Ti$_2$WMoC$_3$ (titanium tungsten molybdenum carbide) (Cm) was studied in r²SCAN, where its average atomic basin volume of titanium from Bader analysis equals 8.4 Å3, its average atomic basin volume of tungsten from Bader analysis equals 15.3 Å3, its average atomic basin volume of molybdenum from Bader analysis equals 14.5 Å3 and its average atomic basin volume of carbon from Bader analysis equals 10.8 Å3. Within r²SCAN, TiMnRhSi (F-43m) is found to have an average atomic basin volume of titanium from Bader analysis of 8.7 Å3, an average atomic basin volume of manganese from Bader analysis of 11.9 Å3, an average atomic basin volume of rhodium from Bader analysis of 17.0 Å3 and an average atomic basin volume of silicon from Bader analysis of 12.7 Å3. triclinic Ti<sub>5</sub>VP<sub>6</sub>O<sub>24</sub> (P1) was studied in r2SCAN+U, where its average atomic basin volume of titanium from Bader analysis equals 8.5 Å3, its average atomic basin volume of vanadium from Bader analysis equals 7.9 Å3, its average atomic basin volume of phosphorus from Bader analysis equals 2.8 Å3 and its average atomic basin volume of oxygen from Bader analysis equals 15.3 Å3. Within r2SCAN+rVV10, triclinic CaI<sub>2</sub>·8H<sub>2</sub>O (P-1) is found to have an average atomic basin volume of calcium from Bader analysis of 11.7 Å3, an average atomic basin volume of oxygen from Bader analysis of 17.7 Å3, an average atomic basin volume of hydrogen from Bader analysis of 2.4 Å3 and an average atomic basin volume of iodine from Bader analysis of 52.1 Å3. orthorhombic CdCuRb<sub>2</sub>F<sub>6</sub> (Cmmm) was studied in r2SCAN+U, where its average atomic basin volume of rubidium from Bader analysis equals 23.4 Å3, its average atomic basin volume of copper from Bader analysis equals 8.9 Å3, its average atomic basin volume of cadmium from Bader analysis equals 13.5 Å3 and its average atomic basin volume of fluorine from Bader analysis equals 14.1 Å3. triclinic CuH<sub>10</sub>As<sub>4</sub>O<sub>16</sub> (P-1) was studied in r2SCAN+U+rVV10, where its average atomic basin volume of copper from Bader analysis equals 9.5 Å3, its average atomic basin volume of hydrogen from Bader analysis equals 1.5 Å3, its average atomic basin volume of arsenic from Bader analysis equals 7.6 Å3 and its average atomic basin volume of oxygen from Bader analysis equals 15.8 Å3. Within r²SCAN, cubic InPtPdHf (F-43m) is found to have an average atomic basin volume of hafnium from Bader analysis of 13.0 Å3, an average atomic basin volume of palladium from Bader analysis of 18.8 Å3, an average atomic basin volume of platinum from Bader analysis of 22.7 Å3 and an average atomic basin volume of indium from Bader analysis of 16.1 Å3. tetragonal Fe<sub>3</sub>Ho<sub>2</sub>Si<sub>5</sub> (P4/mnc) was studied in r²SCAN, where its average atomic basin volume of holmium from Bader analysis equals 14.7 Å3, its average atomic basin volume of iron from Bader analysis equals 12.7 Å3 and its average atomic basin volume of silicon from Bader analysis equals 15.3 Å3. Within r²SCAN, tetragonal Ga<sub>4</sub>Ir<sub>3</sub>RhCa<sub>2</sub> (P-4m2) is found to have an average atomic basin volume of calcium from Bader analysis of 13.3 Å3, an average atomic basin volume of rhodium from Bader analysis of 20.3 Å3, an average atomic basin volume of iridium from Bader analysis of 26.0 Å3 and an average atomic basin volume of gallium from Bader analysis of 14.1 Å3. Within r²SCAN, orthorhombic Mn<sub>8</sub>Mo<sub>3</sub>Si<sub>8</sub> (Pnma) is found to have an average atomic basin volume of molybdenum from Bader analysis of 14.7 Å3, an average atomic basin volume of manganese from Bader analysis of 10.9 Å3 and an average atomic basin volume of silicon from Bader analysis of 14.2 Å3. Within r²SCAN, EuAg2SnS4 (I222) is found to have an average atomic basin volume of silver from Bader analysis of 20.9 Å3, an average atomic basin volume of europium from Bader analysis of 21.7 Å3, an average atomic basin volume of tin from Bader analysis of 17.0 Å3 and an average atomic basin volume of sulfur from Bader analysis of 27.1 Å3. Within r²SCAN, orthorhombic CuPt<sub>2</sub>Pd<sub>2</sub> (Immm) is found to have an average atomic basin volume of palladium from Bader analysis of 14.2 Å3, an average atomic basin volume of platinum from Bader analysis of 16.7 Å3 and an average atomic basin volume of copper from Bader analysis of 10.4 Å3. Within r²SCAN, tetragonal Cr<sub>2</sub>BiAgO<sub>8</sub> (I-4) is found to have an average atomic basin volume of silver from Bader analysis of 16.2 Å3, an average atomic basin volume of bismuth from Bader analysis of 16.3 Å3, an average atomic basin volume of chromium from Bader analysis of 6.8 Å3 and an average atomic basin volume of oxygen from Bader analysis of 12.9 Å3. monoclinic C<sub>12</sub>H<sub>14</sub>CaN<sub>2</sub>O<sub>8</sub> (C2/m) was studied in r2SCAN+rVV10, where its average atomic basin volume of calcium from Bader analysis equals 11.7 Å3, its average atomic basin volume of carbon from Bader analysis equals 8.0 Å3, its average atomic basin volume of oxygen from Bader analysis equals 17.0 Å3, its average atomic basin volume of nitrogen from Bader analysis equals 12.7 Å3 and its average atomic basin volume of hydrogen from Bader analysis equals 4.4 Å3. Within r2SCAN+U, orthorhombic CaNiSnO<sub>9</sub>P<sub>2</sub> (Pnma) is found to have an average atomic basin volume of calcium from Bader analysis of 12.7 Å3, an average atomic basin volume of nickel from Bader analysis of 9.2 Å3, an average atomic basin volume of tin from Bader analysis of 10.1 Å3, an average atomic basin volume of phosphorus from Bader analysis of 2.8 Å3 and an average atomic basin volume of oxygen from Bader analysis of 15.4 Å3. Within r2SCAN+rVV10, cubic cesium zirconium iodide is found to have an average atomic basin volume of cesium from Bader analysis of 40.2 Å3, an average atomic basin volume of zirconium from Bader analysis of 14.1 Å3 and an average atomic basin volume of iodine from Bader analysis of 49.3 Å3. cubic Cu<sub>3</sub>Zr<sub>3</sub>O (Fd-3m) was studied in r²SCAN, where its average atomic basin volume of zirconium from Bader analysis equals 15.3 Å3, its average atomic basin volume of copper from Bader analysis equals 15.8 Å3 and its average atomic basin volume of oxygen from Bader analysis equals 10.1 Å3. Within r²SCAN, orthorhombic SnInLaCa (Pmmm) is found to have an average atomic basin volume of calcium from Bader analysis of 15.6 Å3, an average atomic basin volume of lanthanum from Bader analysis of 25.8 Å3, an average atomic basin volume of indium from Bader analysis of 36.2 Å3 and an average atomic basin volume of tin from Bader analysis of 40.4 Å3. orthorhombic Mg<sub>2</sub>SrO<sub>3</sub> (Immm) was studied in r²SCAN, where its average atomic basin volume of strontium from Bader analysis equals 16.2 Å3, its average atomic basin volume of magnesium from Bader analysis equals 4.7 Å3 and its average atomic basin volume of oxygen from Bader analysis equals 15.9 Å3. Within r²SCAN, Pd8SnGe2 (Immm) is found to have an average atomic basin volume of palladium from Bader analysis of 16.3 Å3, an average atomic basin volume of tin from Bader analysis of 15.2 Å3 and an average atomic basin volume of germanium from Bader analysis of 13.2 Å3. Within r²SCAN, monoclinic Sn<sub>3</sub>Ni<sub>4</sub>Sb<sub>9</sub> (Cm) is found to have an average atomic basin volume of nickel from Bader analysis of 14.6 Å3, an average atomic basin volume of tin from Bader analysis of 25.6 Å3 and an average atomic basin volume of antimony from Bader analysis of 27.3 Å3. monoclinic Ta<sub>3</sub>GdO<sub>9</sub> (P2<sub>1</sub>/m) was studied in r²SCAN, where its average atomic basin volume of gadolinium from Bader analysis equals 14.3 Å3, its average atomic basin volume of tantalum from Bader analysis equals 9.1 Å3 and its average atomic basin volume of oxygen from Bader analysis equals 13.5 Å3. rhombohedral Fe<sub>8</sub>TaTi<sub>3</sub> (R3m) was studied in r²SCAN, where its average atomic basin volume of titanium from Bader analysis equals 10.7 Å3, its average atomic basin volume of tantalum from Bader analysis equals 16.2 Å3 and its average atomic basin volume of iron from Bader analysis equals 13.9 Å3. Within r²SCAN, tetragonal cesium hexafluoroosmate(IV) (I4/mmm) is found to have an average atomic basin volume of cesium from Bader analysis of 34.9 Å3, an average atomic basin volume of osmium from Bader analysis of 11.7 Å3 and an average atomic basin volume of fluorine from Bader analysis of 16.1 Å3. Within r2SCAN+rVV10, monoclinic AuKSe<sub>3</sub> (C2/c) is found to have an average atomic basin volume of potassium from Bader analysis of 21.7 Å3, an average atomic basin volume of gold from Bader analysis of 28.7 Å3 and an average atomic basin volume of selenium from Bader analysis of 30.2 Å3. Within r²SCAN, Mn2RuSe4 (C2/m) is found to have an average atomic basin volume of manganese from Bader analysis of 11.4 Å3, an average atomic basin volume of ruthenium from Bader analysis of 15.4 Å3 and an average atomic basin volume of selenium from Bader analysis of 24.3 Å3. Within r2SCAN+rVV10, triclinic C<sub>10</sub>H<sub>13</sub>NO<sub>4</sub> (P-1) is found to have an average atomic basin volume of carbon from Bader analysis of 8.1 Å3, an average atomic basin volume of hydrogen from Bader analysis of 5.9 Å3, an average atomic basin volume of oxygen from Bader analysis of 16.5 Å3 and an average atomic basin volume of nitrogen from Bader analysis of 13.3 Å3. monoclinic Li<sub>4</sub>CuMn<sub>3</sub>P<sub>4</sub>O<sub>16</sub> (Pm) was studied in r2SCAN+U, where its average atomic basin volume of lithium from Bader analysis equals 3.2 Å3, its average atomic basin volume of copper from Bader analysis equals 9.8 Å3, its average atomic basin volume of manganese from Bader analysis equals 10.3 Å3, its average atomic basin volume of phosphorus from Bader analysis equals 2.8 Å3 and its average atomic basin volume of oxygen from Bader analysis equals 14.5 Å3. C18H4F10O6 (Aea2) was studied in r2SCAN+rVV10, where its average atomic basin volume of carbon from Bader analysis equals 8.0 Å3, its average atomic basin volume of hydrogen from Bader analysis equals 5.1 Å3, its average atomic basin volume of oxygen from Bader analysis equals 15.2 Å3 and its average atomic basin volume of fluorine from Bader analysis equals 15.6 Å3. Within r²SCAN, monoclinic BeAt<sub>2</sub>O<sub>6</sub> (P2<sub>1</sub>) is found to have an average atomic basin volume of beryllium from Bader analysis of 1.4 Å3, an average atomic basin volume of astatine from Bader analysis of 16.9 Å3 and an average atomic basin volume of oxygen from Bader analysis of 14.7 Å3. Within r2SCAN+rVV10, monoclinic PtAsS<sub>4</sub> (C2/m) is found to have an average atomic basin volume of platinum from Bader analysis of 15.3 Å3, an average atomic basin volume of arsenic from Bader analysis of 13.5 Å3 and an average atomic basin volume of sulfur from Bader analysis of 22.7 Å3. monoclinic Sn<sub>4</sub>GaBa<sub>2</sub> (P2<sub>1</sub>/m) was studied in r²SCAN, where its average atomic basin volume of barium from Bader analysis equals 31.1 Å3, its average atomic basin volume of gallium from Bader analysis equals 24.2 Å3 and its average atomic basin volume of tin from Bader analysis equals 38.8 Å3.